First-principles data

| crystal | symmetry | functional | calculated bandgap [eV] |
|---|---|---|---|
| Ga2AlBAs4 | Pm | GLLB-SC | 0.89 |